{"compound": "amorphous phase of InGaZnO₄ (3 K/ps quench)", "system": "O atom (of a hydroxyl; neighbours Ga at 1.84 Å (which has 4 O), In at 2.12 Å (5 O); H at 1.004 Å; 1.0 Å from the defect) at interstitial H (charge +1; as a hydroxyl; nearest metals Ga at 2.4 Å, In at 2.6 Å, Zn at 2.7 Å, Zn at 2.7 Å and Ga at 2.9 Å), spectral broadening 1 eV, measured ZnO peak used as the energy calibration standard", "method": "r²SCAN with half a core hole", "remark": "not checked against measurements; a learned potential made the glass", "peak cross-section of the O K-edge absorption (1st of 2 peaks) [Mb]": 0.92, "peak cross-section of the O K-edge absorption (2nd of 2 peaks) [Mb]": 1.55}
{"compound": "amorphous indium-gallium oxide (1:2 In:Ga)", "system": "O atom (neighbours Ga at 1.86 Å (which has 4 O), Ga at 1.87 Å (4 O), In at 2.29 Å (5 O)), melt-quench model no. 5, without defects, 1 eV smearing, energy calibration from the experimental ZnO peak position", "method": "LAK with a full core hole on r²SCAN geometries", "remark": "not checked against measurements; a learned potential made the glass", "peak cross-section of the O K-edge absorption (1st of 3 peaks) [Mb]": 1.22, "peak cross-section of the O K-edge absorption (2nd of 3 peaks) [Mb]": 0.70, "peak cross-section of the O K-edge absorption (3rd of 3 peaks) [Mb]": 0.70}
{"compound": "amorphous indium-zinc oxide (1:3 In:Zn)", "system": "O atom (neighbours Zn at 2.09 Å (which has 4 O), In at 2.17 Å (6 O), In at 2.26 Å (6 O), In at 2.27 Å (6 O), Zn at 2.34 Å (4 O)), quenched configuration 7, free of defects, after an energy-lowering rearrangement, broadening width 1 eV, measured ZnO peak used as the energy calibration standard", "method": "LAK with a full core hole on r²SCAN geometries", "remark": "not checked against measurements; a learned potential made the glass", "peak cross-section of the O K-edge absorption (1st of 3 peaks) [Mb]": 1.04, "peak cross-section of the O K-edge absorption (2nd of 3 peaks) [Mb]": 0.74, "peak cross-section of the O K-edge absorption (3rd of 3 peaks) [Mb]": 0.75}
{"compound": "amorphous gallium-zinc oxide (1:1 Ga:Zn)", "system": "O atom (of a hydroxyl; neighbours Ga at 1.85 Å (which has 4 O), Zn at 1.97 Å (4 O); H at 0.971 Å; 0.97 Å from the defect) at interstitial H (charge +1; as a hydroxyl; nearest metals Ga at 2.4 Å, Zn at 2.6 Å, Ga at 2.7 Å, Zn at 2.9 Å and Ga at 3.1 Å), spectral broadening 1 eV, measured ZnO peak used as the energy calibration standard", "method": "LAK with a full core hole on r²SCAN geometries", "remark": "not checked against measurements; a learned potential made the glass", "peak cross-section of the O K-edge absorption (the only peak) [Mb]": 1.54}
{"compound": "amorphous In-Ga-Zn-O (In:Ga:Zn = 3:2:1)", "system": "O atom (neighbours Ga at 2.01 Å (which has 5 O), In at 2.12 Å (5 O), In at 2.12 Å (5 O), Zn at 2.15 Å (5 O)), melt-quench model no. 1, without defects, 1 eV smearing, energy calibration from the experimental ZnO peak position", "method": "r²SCAN with half a core hole", "remark": "not checked against measurements; a learned potential made the glass", "peak cross-section of the O K-edge absorption (1st of 3 peaks) [Mb]": 1.09, "peak cross-section of the O K-edge absorption (2nd of 3 peaks) [Mb]": 0.91, "peak cross-section of the O K-edge absorption (3rd of 3 peaks) [Mb]": 0.82}
{"compound": "amorphous indium-gallium oxide (1:1 In:Ga)", "system": "O atom (neighbours In at 2.03 Å (which has 5 O), In at 2.09 Å (6 O), In at 2.12 Å (5 O)), melt-quench model no. 5, without defects, 1 eV smearing, energy calibration from the experimental ZnO peak position", "method": "r²SCAN with half a core hole", "remark": "not checked against measurements; a learned potential made the glass", "peak cross-section of the O K-edge absorption (1st of 4 peaks) [Mb]": 0.94, "peak cross-section of the O K-edge absorption (2nd of 4 peaks) [Mb]": 0.95, "peak cross-section of the O K-edge absorption (3rd of 4 peaks) [Mb]": 0.76, "peak cross-section of the O K-edge absorption (4th of 4 peaks) [Mb]": 0.47}
{"compound": "amorphous Ga-Zn oxide (Ga:Zn = 5:1)", "system": "O atom (neighbours Ga at 1.81 Å (which has 4 O), Ga at 1.82 Å (4 O), Zn at 2.07 Å (4 O); 3.41 Å from the defect) at an O vacancy (charge 0; the missing O was bonded to 2 Ga and 1 Zn; nearest metals Ga at 1.2 Å, Ga at 1.6 Å, Zn at 2.5 Å, Ga at 3.1 Å and Ga at 3.3 Å), 1 eV broadening, energy scale calibrated to ZnO's measured peak", "method": "r²SCAN with a full core hole", "remark": "not checked against measurements; a learned potential made the glass", "peak cross-section of the O K-edge absorption (the only peak) [Mb]": 1.13}
{"compound": "amorphous indium-zinc oxide (1:2 In:Zn)", "system": "O atom (neighbours Zn at 1.93 Å (which has 4 O), Zn at 1.93 Å (4 O), Zn at 1.94 Å (4 O), In at 2.22 Å (6 O)), melt-quench model no. 3, without defects, 1 eV smearing, energy calibration from the experimental ZnO peak position", "method": "r²SCAN with a full core hole", "remark": "not checked against measurements; a learned potential made the glass", "peak cross-section of the O K-edge absorption (1st of 5 peaks) [Mb]": 0.85, "peak cross-section of the O K-edge absorption (2nd of 5 peaks) [Mb]": 0.88, "peak cross-section of the O K-edge absorption (3rd of 5 peaks) [Mb]": 0.80, "peak cross-section of the O K-edge absorption (4th of 5 peaks) [Mb]": 0.84, "peak cross-section of the O K-edge absorption (5th of 5 peaks) [Mb]": 0.46}
{"compound": "amorphous In-Ga-Zn-O (In:Ga:Zn = 2:3:1)", "system": "O atom (neighbours Ga at 1.76 Å (which has 3 O), In at 2.06 Å (6 O), Zn at 2.17 Å (5 O); 3.11 Å from the defect) at an O vacancy (charge +2; the missing O was bonded to 2 In and 2 Ga; nearest metals Ga at 2.4 Å, In at 2.5 Å, Ga at 2.6 Å, In at 2.9 Å and In at 3.6 Å), spectral broadening 1 eV, measured ZnO peak used as the energy calibration standard", "method": "r²SCAN with half a core hole", "remark": "not checked against measurements; a learned potential made the glass", "peak cross-section of the O K-edge absorption (1st of 4 peaks) [Mb]": 0.82, "peak cross-section of the O K-edge absorption (2nd of 4 peaks) [Mb]": 0.82, "peak cross-section of the O K-edge absorption (3rd of 4 peaks) [Mb]": 0.97, "peak cross-section of the O K-edge absorption (4th of 4 peaks) [Mb]": 0.51}
{"compound": "amorphous indium-zinc oxide (5:1 In:Zn)", "system": "O atom (neighbours In at 2.07 Å (which has 5 O), In at 2.09 Å (5 O), In at 2.12 Å (5 O)), melt-quench model no. 7, without defects, 1 eV smearing, energy calibration from the experimental ZnO peak position", "method": "r²SCAN with a full core hole", "remark": "not checked against measurements; a learned potential made the glass", "peak cross-section of the O K-edge absorption (1st of 3 peaks) [Mb]": 0.75, "peak cross-section of the O K-edge absorption (2nd of 3 peaks) [Mb]": 0.85, "peak cross-section of the O K-edge absorption (3rd of 3 peaks) [Mb]": 0.95}